Calculated properties

With LDA, we obtain for CoNiSnSi in P4mm (-1.5% biaxial strain in the (001) plane, other dimensions held) (remark: doubtful) a density of states within about 0.2 eV of the Fermi energy of 0.510 states/eV per atom.
Calculations on CuRu3Al2 in P-3m1 with r2SCAN yield a density of states within about 0.2 eV of the Fermi energy of 1.069 states/eV per atom.